Simulation summary

With HISS+SOC, we obtain for an orthorhombic Rb2NiSb2(100) slab (space group Cmcm, #63) (t_film = 7.3 Å) a calculated bandgap energy of 1.5 eV. With HSE06, we obtain for a tetragonal MgAg2GeSe4(100) slab (space group I-4, #82) (t_film = 11.9 Å) a calculated bandgap energy of 1.8 eV.